DFT results

* ordered ScAl$_{0.5}$Ga$_{0.5}$ (Amm2): PET-OMat-S (machine-learned potential) V/N 19.9 Å³ per atom
* Nb$_3$AlC$_2$ (P6$_3$/mmc): GGA-PBEsol V/N 13.2 Å³ per atom
* PdAu$_3$Zn$_4$ (P4/mmm): HISS V/N 15.3 Å³ per atom
* SrPdGe3 (I4mm): r²SCAN V/N 20.7 Å³ per atom